Calculated properties

compound; case; method; remark; result
amorphous mixed oxide of indium, gallium and zinc in the atomic proportions 3:1:1; "O atom (neighbours Ga at 1.90 Å (which has 5 O), In at 2.17 Å (6 O), In at 2.23 Å (4 O), In at 2.41 Å (5 O); 2.73 Å from the defect) at interstitial H (charge -1; as H on metal; nearest metals Zn at 1.7 Å, In at 1.8 Å, Zn at 2.8 Å, Ga at 3.1 Å and In at 3.2 Å)"; HSE06 ΔSCF on r²SCAN geometries; "not checked against measurements; a learned potential made the glass; usually not the lowest form at this charge; without the cell's charged background, about 0.2 eV higher per unit of positive charge"; E_B(O 1s) − ⟨E_B(O 1s, defect-free film)⟩ -0.04 eV
Al2O3/GaN(0001) stack; "O atom (bonded to 3 Al at 1.74 to 1.83 Å; 3.4 Å from the defect's centre; 1.4 Å into the amorphous Al2O3 from the interface at the N face (000-1) of GaN) at an N dangling bond (backed by three Ga) with O in place of the N (charge 0; 1.2 Å into the GaN from the interface at the N face (000-1) of GaN) in a stack"; r²SCAN ΔSCF on HSE06 geometries; "atoms' shifts narrowly missed their lab check; one small model of the interface; the glass has partly ordered"; O 1s chemical shift relative to the same atom in the absence of the defect -0.07 eV